Calculated properties

## wurtzite GaN, Ir<sub>Ga</sub>, charge -1, spin 3/2, about C3v symmetry, nucleus: Ga with 4 N at 1.95 Å, 5.25 Å from the atom with the most spin
HSE06 hybrid DFT results
remark: the isotropic part lacks core polarization
A<sub>iso</sub>(⁶⁹Ga): 6.60 MHz
⁶⁹Ga anisotropic hyperfine parameter b (A∥ = a + 2b): 0.45 MHz